Calculated properties

| formula | space group | system | theory | remark | result |
|---|---|---|---|---|---|
| Al2CaGe2 | P-3m1 | on the lattice of YAl2Ge2 | r2SCAN+rVV10 | - | electronic density of states near the Fermi level (within about 0.2 eV) 0.137 states/eV per atom |
| AgSrSi3 | I4mm | +2.4% biaxial strain in the (110) plane, other dimensions held | r2SCAN-L | - | electronic density of states near the Fermi level (within about 0.2 eV) 0.249 states/eV per atom; strain energy per atom 10.55 meV atom⁻¹; mean in-plane normal stress in the tension-positive convention 3.428 GPa |
| B2 CuPd | Pm-3m | - | r²SCAN | doubtful: the average over energy may be far from the value at the Fermi level itself, and can even change the other way | electronic density of states near the Fermi level (within about 0.2 eV) 0.875 states/eV per atom |
| CuAg2W | P4/mmm | - | LAK | - | electronic density of states near the Fermi level (within about 0.2 eV) 0.560 states/eV per atom |